Computed values

PBE run on FeSb (P63/mmc), spins alternating (0001) planes finished: net moment = 0.00 μB/atom
PBE run on FeNi3Si2 (P-3m1, No. 164), external pressure of 6 GPa finished: net moment = 0.15 μB/atom
PBE run on LaMnC2 (P41, No. 76) finished: net moment = 0.52 μB/atom
PBEsol run on NiAs-type chromium(II) selenide (remark: not the ground state) finished: net moment = 1.69 μB/atom
PBE+U run on MgFeF4 (Cmmm, No. 65) finished: net moment = 0.67 μB/atom
PBE run on ZnFe2Se4 (Fd-3m, No. 227), FM state finished: net moment = 0.29 μB/atom
PW91 run on NbV3O8 (Immm, No. 71) finished: net moment = 0.33 μB/atom
r2SCAN run on La3Cr5SnO14 (P321, No. 150) finished: net moment = 0.65 μB/atom
LDA+U run on V2O2Te (I41md, No. 109), external pressure of 15 GPa finished: net moment = 0.66 μB/atom
HSEsol run on Mn2NBr (R-3m, No. 166) (remark: not the ground state) finished: net moment = 2.30 μB/atom
PBE+U run on Sr2Hg3Mn7O14 (C2/m) finished: net moment = 1.04 μB/atom
LDA run on Cd4NiSe5 (R3m), at 2 GPa finished: net moment = 0.09 μB/atom